First-principles data

At the HSE06 ΔSCF on r2SCAN geometries level, a Fᵢ-F_O pair in monoclinic ZrO₂ (charge 0, on the O site with 3 Zr at 2.05 to 2.16 Å, atom: Zr with 6 O at 2.05 to 2.33 Å and 2 F at 2.31 to 2.44 Å, 2.3 Å from the defect) (remark: such values missed their lab check, which had only other elements) shows a Zr 3d core-level shift (CLS) referenced to the ideal bulk crystal of 0.56 eV.